Computed values

Calculations on HfGeSe4 in I41/a with r2SCAN (remark: without LO-TO splitting) yield a top optical phonon of 253 cm⁻¹.

Calculations on ZrMo2Se8 in P-3m1 with r2SCAN+D3(BJ) (remark: without LO-TO splitting) yield a top optical phonon of 378 cm⁻¹.

With PBEsol, we obtain for MnPt8 in I4/mmm (+2.25% [100]/[001] shear strain) a density of states within about 0.2 eV of the Fermi level of 1.203 states/eV per atom, a spin polarisation near the Fermi level of 27.54 %, a largest spin moment on one atom of 3.629 μB, an energy relative to the unstrained cell of 2.619 meV/atom and a shear stress of 2.524 GPa.

With r2SCAN, we obtain for silicon(IV) sulfide (SiS2) in C2221 a lowest optical phonon at the zone centre (negative if imaginary) of -44.68 cm⁻¹, a mean electronic relative permittivity of 4.827 and a long-wavelength refractive index (mean over directions) of 2.197.